Simulation summary

Formula, Space group, System, Theory, Remark, Surface formation energy [J/m2]
Sc3AsTe3, #11, (001) surface plane, r²SCAN, -, 0.25
In4ScLi3, #166, (0001) surface plane, r²SCAN, -, 0.75
pilsenite (Bi4Te3), #166, (10-17) surface plane, r2SCAN+rVV10, -, 0.43
MgZn2Te3, Cmc21, (010) surface, r2SCAN+rVV10, -, 0.40
Ti3GeO8, #10, (100) surface plane, r²SCAN, -, 0.94
WSn3O6, #15, (113) surface plane, r2SCAN+rVV10, -, 0.32
Sn3SrSe4, #221, (110) surface plane, r2SCAN+rVV10, -, 0.46
Rh6YP4, #174, (11-21) surface plane, r²SCAN, -, 1.56
SnZnAsP, #24, "(001) surface plane, alternative termination", r²SCAN, may be polar, 0.96
GaVTiN, #186, (10-11) surface plane, PBEsol, -, 2.05
Ag5SbS4, #36, (112) surface plane, r2SCAN+rVV10, -, 0.53
Fe5B2, #65, (131) surface plane, r2SCAN+rVV10, -, 3.01
ZnCa3O, #63, (130) surface plane, r²SCAN, -, 0.56
zircon-type TmPO4, -, (100) surface plane, r2SCAN+rVV10, -, 1.01
melilite-type ZnBa2Ge2O7, -, (201) surface plane, r²SCAN, -, 0.85
Cd7MgO8, #187, (0001) surface plane, r²SCAN, -, 0.64
Al2Co3B2, #10, (21-1) surface plane, r²SCAN, -, 1.81
V3Ti, #129, (001) surface plane, r²SCAN, -, 1.64
Ra2Ge, #62, (001) surface plane, r²SCAN, -, 0.39
alpha-AlCuCl4, -, (110) surface plane, r2SCAN+rVV10, -, 0.27
ZnPdY4, #216, (311) surface plane, r²SCAN, -, 1.14
Al2Sr3Ge4, #12, (10-1) surface plane, r²SCAN, -, 0.71
Li4CoTeO6, C2, (22-1) surface, r²SCAN, may be polar, 0.99
ScTaP2O12S, #9, (010) surface plane, r²SCAN, -, 1.09